Computed values

1. In2PAs (space group P-4m2): GFN1-xTB (tight binding) G_Hill 18.89 GPa, Hill Young's modulus EH 51.32 GPa, second-order elastic constant C11 90.83 GPa, second-order elastic constant C12 39.17 GPa, second-order elastic constant C13 51.42 GPa, second-order elastic constant C33 77.10 GPa
2. Sn3Pb3Si2 (space group P3m1): PET-MAD-S 1.6 (machine-learned potential) G_Hill 19.97 GPa, Hill Young's modulus EH 51.91 GPa, second-order elastic constant C11 69.87 GPa, second-order elastic constant C12 30.20 GPa, second-order elastic constant C13 26.52 GPa, second-order elastic constant C33 82.44 GPa
3. AgCu4NiSn2 (space group Amm2): MACE-MPA-0 (machine-learned potential) G_Hill 31.56 GPa, Hill Young's modulus EH 85.97 GPa
4. W3Ti2 (space group C2/m): EAM (force field) G_Hill 92.02 GPa, Hill Young's modulus EH 237.7 GPa